{"formula": "AlAgAuY", "sg": "#44", "xc": "HISS", "density of electronic states g(E) within roughly 0.4 eV on either side of the Fermi level [states/eV per atom]": 0.300}
{"formula": "Hf3InB", "sg": "Pm-3m", "xc": "hybrid DFT (HSE06)", "lowest ω_opt(Γ) (< 0 if imaginary) [1/cm]": 118.8}